According to r2SCAN, trigonal CaMg6Zn2 (space group P-31m, No. 162) has a density of 2.68 g/cm³, an energy above competing phases of 113 meV/atom, a cohesive energy of 1.70 eV/atom and a states at Fermi level of 0.44 per eV per atom. According to r2SCAN, a neutral vacancy on the praseodymium sublattice (V_Pr) in orthorhombic LiPr2Ir2 (space group Immm, No. 71) (at the Pr-rich extreme) has a formation energy of 3.13 eV. At the r2SCAN+U level, Fe8TaO4(PO4)7 (space group P1) shows a volume of 17.0 Å³ per atom. According to r2SCAN, the tetragonal Ni8Al(301) surface (space group I4/mmm, No. 139) (slab: large) has an adsorption energy of O by r2SCAN of -0.382 eV. According to r2SCAN, cubic HoPt3 (space group Pm-3m, No. 221) has a shear modulus of 80 GPa and a Young's modulus of 211 GPa. According to r2SCAN, the (010) surface of Mg2NiNb2O8 (space group C2/c) has a surface energy of 1.17 J/m². At the r2SCAN+rVV10 level, tetragonal CaCuSn3 (space group I4mm, No. 107) shows a volume of 24.7 Å³ per atom. At the r2SCAN level, tetragonal La2Y2O (space group P4/mmm, No. 123) shows an elongation of the equilibrium shape of 1.1, a flatness of the equilibrium shape of 1, a share of the equilibrium shape on its main form of face of 39 %, a mean surface energy of the equilibrium shape of 0.74 J/m², a formation energy of a 5 nm particle of -0.998 eV per atom and a sphericity of the equilibrium shape of 0.95. According to r2SCAN+rVV10, hexagonal Sr3(BO3)As (space group P6_3/mmc, No. 194) has a volume of 19.4 Å³ per atom. At the HSE06 level, cubic Sr6NbO8 (space group Fm-3m, No. 225) shows a magnetic moment of 0.00 μB per atom. As measured, ThP (Fm-3m) has a formation enthalpy of -83.2 kcal/mol (single crystal, 298 K). At the r2SCAN level, NaCl-type ThP shows a formation energy of -1.74 eV per atom. At the r2SCAN level, triclinic Pb16CuZr12Ti3O48 (space group P1, No. 1) shows a formation energy of -2.54 eV per atom. According to r2SCAN+rVV10, the (010) surface of UReB4 (space group Pbam) has a work function of 4.03 eV. According to the study of doping limits (r2SCAN, against HSE06's band edges), Er2GeO5 (space group C2/c) has a n-type doping limit below the conduction-band bottom of 0.87 eV and a p-type doping limit above the valence-band top of 1.12 eV. At the the study of doping limits (r2SCAN, against HSE06's band edges) level, chalcopyrite CdSiP2 shows a p-type doping limit above the valence-band top of -0.07 eV and a n-type doping limit below the conduction-band bottom of -0.091 eV. At the r2SCAN+U level, tetragonal RaCo2V2O8 (space group I4_1/acd, No. 142) shows a volume of 12.8 Å³ per atom. According to r2SCAN, the tetragonal La6Co13Bi(001) surface (space group I4/mcm, No. 140) has a work function of 3.55 eV. According to r2SCAN, the tetragonal BeCdGe2P4(110) surface (space group I-4, No. 82) (remark: from the mean of two faces 0.4 eV apart) has a semilocal ionisation energy of 5.44 eV and a semilocal electron affinity of 4.19 eV. According to r2SCAN, Ta5Si3O (space group P63/mcm) has a formation energy of -0.83 eV per atom. According to r2SCAN, hexagonal Co3Ni (space group P6_3/mmc, No. 194) has a bulk modulus of 228 GPa. At the r2SCAN level, the rhombohedral AgInSe2(10-11) surface (space group R-3m, No. 166) shows a surface energy of 0.25 J/m². According to HSE06, rhombohedral Y3AlO6 (space group R-3, No. 148) has a calculated least direct gap of 6.39 eV. According to r2SCAN+rVV10, the monoclinic La(CN2)Cl(001) surface (space group P2_1/m, No. 11) has a surface energy of 0.58 J/m². At the r2SCAN level, tetragonal KAu3Ge (space group P4/nmm, No. 129) shows a calculated band gap of 0.00 eV. At the PBEsol level, the trigonal Zr9O2N4(11-23) surface (space group P-3c1, No. 165) shows a work function of 3.65 eV. At the r2SCAN level, monoclinic AgHgS (space group C2/m, No. 12) shows a formation energy of -0.16 eV per atom. At the r2SCAN level, Cu7Ge (space group P21/m) shows a density of 9.04 g/cm³, an energy above competing phases of 11 meV/atom, a cohesive energy of 3.88 eV/atom and a states at Fermi level of 0.29 per eV per atom. At the the study of a defect (r2SCAN, against HSE06's band edges) level, interstitial copper (Cu_i) in monoclinic Cu2HgSnSe2S2 (space group C2, No. 5) shows a defect's formation energy in mid-gap, under the growth that favours it of 0.63 eV and an interstitial's formation energy in mid-gap, from its element of 0.54 eV. According to r2SCAN, the orthorhombic TaV3C2(010) surface (space group Imma, No. 74) has a surface energy of 2.77 J/m². At the r2SCAN+rVV10, averaged at 300 K level, trigonal Mg2ZnO3 (space group P-3m1, No. 164) shows a mean hole mass of 2.70 mₑ. At the r2SCAN+rVV10 level, MnP-type PtSi shows a bulk modulus of 196 GPa. At the r2SCAN level, cubic V6FeNi (space group Pm-3, No. 200) shows a shear modulus of 108 GPa and a Young's modulus of 274 GPa.